revPBE gives cadmium tin oxide (CdSn3O4) in Pm-3m (in the CdNi3O4 lattice) a mean density of states in a window of roughly ±0.2 eV centred on E_F of 0.155 states/eV per atom.

PBE gives scandium aluminum indium nitride (ScAlIn2N4) in P2/m (biaxial ε_∥ = +2%, (001) plane) a calculated electronic band gap of 0.6 eV.

PBE predicts that rutile O2Pb has a softest optical mode frequency at q = 0 (negative if unstable) of 42.76 cm-1.

LDA predicts that Al4AsP2Sb in Cm has a directionally averaged hole effective mass (harmonic mean) of 0.267 mₑ.

PBE predicts that Fe7Co in C2/m (+3% uniaxial strain along [001], other dimensions held) has a mean distance to the closest neighbouring atom of 2.462 Å, a minimum first-shell distance around Co of 2.462 Å and a maximum first-shell bond length around cobalt of 2.536 Å.

PBE gives titanium niobium oxide (TiNbO4) in I-4m2 (biaxial ε_∥ = +2.4%, (001) plane) a cell length a of 4.021 Å, a lattice constant c of 9.457 Å, a ρ_calc of 4.447 g/cc, a mean distance to the closest neighbouring atom of 2.010 Å, a minimum first-shell distance around O of 2.004 Å and a maximum first-shell bond length around oxygen of 2.043 Å.

LDA predicts that zirconium platinum silicide (Zr3PtSi4) in Pm has a mean density of states in a window of roughly ±0.2 eV centred on E_F of 0.503 states/eV per atom.

r2SCAN+D4 gives Se in Pmma (+2.4% (100) biaxial strain, out-of-plane dimension fixed) a mean density of states in a window of roughly ±0.2 eV centred on E_F of 0.492 states/eV per atom.

r2SCAN gives marcasite-type OsSb2 (uniaxial ε_[100] = +2%, ε_⊥ = 0) a directionally averaged hole effective mass (harmonic mean) of 0.443 mₑ, a strain energy E_s of 7.220 meV atom⁻¹ and a tension-positive uniaxial stress of 5.265 GPa.

r2SCAN predicts that BInSb2 in R3m (at a pressure of 1 GPa) has a volume per atom of 26 A^3/atom.

PBEsol gives AsBi2Ga3 in Imm2 (in the Ga3AsSb2 lattice) (remark: doubtful) a mean density of states in a window of roughly ±0.2 eV centred on E_F of 0.047 states/eV per atom.

PBEsol predicts that RbLaAu4O8 in I-4 (-1.2% biaxial strain in the (001) plane) has a volume per atom of 14 A^3/atom.